First-principles data

r2SCAN+rVV10 predicts that Sb substituting for Ge (site 5 of 6) in ordered Sn0.4Ge0.6 in Cm (16.7% Sb) (remark: doubtful) has a N(E) within ~0.4 eV of EF of 0.282 states/eV per atom.

LDA gives ordered Cs0.5Rb0.5 in P4/mmm a N(E) within ~0.4 eV of EF of 0.953 states/eV per atom.

PBEsol gives Ag substituting for Zn in Li2Pd4SnZn in R-3m (1 in 4) a N(E) within ~0.4 eV of EF of 0.358 states/eV per atom.

PBE+D3 gives Rb substituting for Ba in BaAl4 in Immm (under -3% of biaxial strain in the (100) plane, 20% Rb) a N(E) within ~0.4 eV of EF of 0.291 states/eV per atom.

MS2 predicts that Ru substituting for Fe in Fe4LaSb12 in Im-3 (12.5% Ru) (remark: doubtful) has a N(E) within ~0.4 eV of EF of 0.234 states/eV per atom and an electron spin polarization in an energy window around EF of -72.30 %.

PBEsol gives Ga3Pt5 in Cmmm a N(E) within ~0.4 eV of EF of 0.306 states/eV per atom.

PBEsol gives AlB2-type B2Hf in P6/mmm a N(E) within ~0.4 eV of EF of 0.088 states/eV per atom, a Drude plasma energy ħω_p averaged over directions of 4.760 eV, an ωp (basal plane) of 4.835 eV, a Drude ħω_p (c-axis component) of 4.606 eV, an orientation-averaged ρλ product of 21.50 10⁻¹⁶ Ω m² and a ρ0λ within the basal plane of 20.85 10⁻¹⁶ Ω m².

TPSS predicts that CHf2N2Ti in P-3m1 has a N(E) within ~0.4 eV of EF of 0.334 states/eV per atom.

rev-vdW-DF2 gives Nb2CS2 in R-3m a N(E) within ~0.4 eV of EF of 0.303 states/eV per atom.

rev-vdW-DF2 gives Br substituting for S (site 1 of 4) in MoNb2S8W in P-6m2 (1 in 24) (remark: doubtful) a N(E) within ~0.4 eV of EF of 0.328 states/eV per atom.

PBE predicts that Al2FeCo3 in P-3m1 has a N(E) within ~0.4 eV of EF of 0.405 states/eV per atom, an electron spin polarization in an energy window around EF of 24.84 % and a maximum local spin moment of 2.692 μB.

r2SCAN+SOC predicts that Zn substituting for Pt (next to 8 Al, 2 Cu, 1 Ni and 3 Pt) in Al4CuNiPt2 in C2 (1 in 8) has a N(E) within ~0.4 eV of EF of 0.279 states/eV per atom.

PBEsol predicts that Cl substituting for Br in BrCu2Se in R3m (25% Cl) has a N(E) within ~0.4 eV of EF of 0.516 states/eV per atom.

PBE gives CoMnTiV in P4mm a N(E) within ~0.4 eV of EF of 0.796 states/eV per atom, an electron spin polarization in an energy window around EF of 30.62 % and a maximum local spin moment of 0.772 μB.

PBEsol predicts that a neutral Fe antisite on the Co site in Co3FeMnNi3 in R-3m (32-atom cell) has a N(E) within ~0.4 eV of EF of 1.107 states/eV per atom, an electron spin polarization in an energy window around EF of -22.64 %, a M_tot per cell of 48.92 μB and a maximum local spin moment of 2.774 μB.

r2SCAN predicts that Hf3Zr3C2N2 in P1 has a N(E) within ~0.4 eV of EF of 0.449 states/eV per atom.

PBE+D3(BJ) gives a neutral Sn-site vacancy in Se4SnTa in P-3m1 (24-atom cell) a N(E) within ~0.4 eV of EF of 0.628 states/eV per atom.

PBE predicts that HfSSe in P-6m2 has a N(E) within ~0.4 eV of EF of 0.220 states/eV per atom.

r2SCAN predicts that Co substituting for Cu in NiAs-type CuSn in P63/mmc (1 in 16) has a N(E) within ~0.4 eV of EF of 0.301 states/eV per atom.

PBE predicts that a neutral Pb vacancy in AgPb in Pm-3m (32-atom cell) has a N(E) within ~0.4 eV of EF of 0.369 states/eV per atom.

LAK gives a neutral Ga-site vacancy (4-fold site) in AlAsGaN in P3m1 (32-atom cell) a N(E) within ~0.4 eV of EF of 0.125 states/eV per atom.

r2SCAN gives a neutral Si self-interstitial in NbScSi2 in Pmc21 (32-atom cell) a N(E) within ~0.4 eV of EF of 0.352 states/eV per atom.

LAK predicts that a neutral Si vacancy (next to 3 C) in Si5C4Ge in Cm (30-atom cell) has a N(E) within ~0.4 eV of EF of 0.046 states/eV per atom.

PBEsol predicts that a neutral Sr interstitial in SrZn13 in Fm-3c (28-atom cell) has a N(E) within ~0.4 eV of EF of 0.245 states/eV per atom.